First-principles data

We ran harmonic transition-state theory on RPBE//rev-vdW-DF2 on the bond-breaking step H2O* → OH* + hydrogen adatom on ruthenium (0001) with a preadsorbed CH2CHCHCH2 density of 2.0 nm⁻² (1.02 nm² cell) (remark: any barrier to entering the layer is left out) and found that its log10 of the reaction probability per collision from the gas (300 °C, if the layer doesn't block it) is -8.2. We ran harmonic transition-state theory on r2SCAN+rVV10//rev-vdW-DF2 on the reaction MoF6* → MoF5* + F* on Si-terminated tetragonal MoSi2(112) precovered with 6.5 CH3 per nm² (1.24 nm² cell) (remark: the same calculation in rev-vdW-DF2 missed its lab check on clean surfaces' barriers; the layer has a lower arrangement that the search missed; the saddle has no imaginary mode on a rigid slab; the surface itself rearranges; the layer rearranges into a higher form than its reference, and a lower one may exist; may include a further rebuilding of the surface; any barrier to entering the layer is left out; the saddle is mainly another motion than the bond's breaking; may be too fast, as any rise to the separated fragments isn't counted) and found that its log10 of the reaction probability per collision from the gas (300 °C, if the layer doesn't block it) is 0.0. When the bond-breaking step (CH3)2NNH2* → CH3N(CH2)NH2* + hydrogen adatom on molybdenum (110) with a preadsorbed (CH3)3CN density of 2.9 nm⁻² (1.75 nm² cell) is calculated with harmonic transition-state theory on rev-vdW-DF2 (remark: this method missed its lab check on clean surfaces' barriers; any barrier to entering the layer is left out; may be too fast, as any rise to the separated fragments isn't counted), the log10 of the reaction probability per collision from the gas (300 °C, if the layer doesn't block it) is -4.1. When the reaction Ti(N(CH3)2)4* → Ti(CH3NCH2)(N(CH3)2)3* + H* on Si-terminated C54-TiSi2(111) precovered with 8.8 Cl per nm² (1.82 nm² cell) is calculated with harmonic transition-state theory on r2SCAN+rVV10//rev-vdW-DF2 (remark: the same calculation in rev-vdW-DF2 missed its lab check on clean surfaces' barriers; the layer has a lower arrangement that the search missed; the surface itself rearranges; the layer rearranges into a higher form than its reference, and a lower one may exist; may include a further rebuilding of the surface; may be too fast, as any rise to the separated fragments isn't counted), the log10 of the reaction probability per collision from the gas (300 °C, if the layer doesn't block it) is -14.6. When the reaction Rh(CH2CHCH2)(CO)2* → Rh(CH2CHCH)(CO)2* + H* on Al/Rh-terminated RhAl(110) precovered with 15.8 Rh per nm² (1.01 nm² cell) is calculated with harmonic transition-state theory on r2SCAN+rVV10//rev-vdW-DF2 (remark: the same calculation in rev-vdW-DF2 missed its lab check on clean surfaces' barriers; may be too fast, as any rise to the separated fragments isn't counted), the log10 of the reaction probability per collision from the gas (300 °C) is 0.0. We ran harmonic transition-state theory on optB88-vdW//rev-vdW-DF2 on W(CH3)6* → W(CH3)5* + CH3* on tetragonal WSi2(112) (Si-terminated) with 14.5 Si/nm² preadsorbed (1.24 nm² cell) (remark: the same calculation in rev-vdW-DF2 missed its lab check on clean surfaces' barriers; the search may have missed a lower arrangement of the layer; may be too fast, as any rise to the separated fragments isn't counted) and found that its log10 of the reaction probability per collision from the gas (300 °C) is -3.6. We ran harmonic transition-state theory on r2SCAN+rVV10//rev-vdW-DF2 on the dissociation of adsorbed HCOOH into COOH* and H* on Rh(111) bearing 1.3 hexafluoroacetylacetonate per nm² (1.57 nm² cell, hfac: hexafluoroacetylacetonate) (remark: the same calculation in rev-vdW-DF2 missed its lab check on clean surfaces' barriers; any barrier to entering the layer is left out; the slab's lower magnetic state isn't used) and found that its log10 of the reaction probability per collision from the gas (300 °C, if the layer doesn't block it) is 0.0. We ran harmonic transition-state theory on optB88-vdW//rev-vdW-DF2 on the reaction CoH(PF3)4* → CoH(PF3)3* + PF3* on the Co/Si termination of CoSi(100) precovered by PF3 at 2.6 per nm² (1.56 nm² cell) (remark: the same calculation in rev-vdW-DF2 missed its lab check on clean surfaces' barriers; any barrier to entering the layer is left out; an earlier saddle may be higher; may be too fast, as any rise to the separated fragments isn't counted) and found that its log10 of the reaction probability per collision from the gas (300 °C, if the layer doesn't block it) is 0.0.